NaHgSb in P4/nmm | r2SCAN+rVV10 (remark: doubtful: it includes the strain energy of another functional's geometry) | enthalpy of formation -0.26 eV/atom
Pt₄SeS₃ in I4̄2m | DFT (PBEsol) | enthalpy of formation -0.40 eV/atom